Within DFT (PBEsol), the band of the O-H stretch of hydrogen-bonded OH bonded to Si (the lower in wavenumber of 2 such; one mode per cell) at the reacting site after the step O-SiMe3* + SiH(NMe2)3 → O-SiH(NMe2)2* + SiMe3(NMe2) (earlier: SiMe3(NMe2) binds at O-H and loses NMe2 as HNMe2) on Q³ α-cristobalite SiO2(101) surface (4.9 SiOH nm⁻²) (computational cell 1.6 nm² in area) (remark: the product may have lower forms) is found to have a mean length of the bonds involved in the stretch of 1.063 angstrom.
Within r2SCAN meta-GGA, Al on Hf's site next to Ba on Hf's site in monoclinic HfO2 (space group P21/c) (charge -3) (remark: such values missed their lab check) is found to have an oxygen 1s initial-state core-level shift (CLS) in binding energy with respect to the pristine crystal, for the one atom with the lower value among 2 inequivalent types 3.4 Å from the center of the defect of -1.16 eV, an initial-state O 1s core-level shift (CLS, binding-energy scale) from pristine bulk for one atom in the shell 3.4 Å from the defect center, higher in value of the shell's 2 site classes of -0.74 eV, an oxygen 1s initial-state core-level shift (CLS) in binding energy with respect to the pristine crystal, for the one atom with the lower value among 2 inequivalent types 3.5 Å from the center of the defect of -1.60 eV, an initial-state O 1s core-level shift (CLS, binding-energy scale) from pristine bulk for one atom in the shell 3.5 Å from the defect center, higher in value of the shell's 2 site classes of -1.20 eV, an O 1s E_B(defective) − E_B(pristine) in the initial-state picture for an atom 3.7 Å from the defect centre of -0.42 eV and an O 1s E_B(defective) − E_B(pristine) in the initial-state picture for an atom 4.1 Å from the defect centre of -0.96 eV.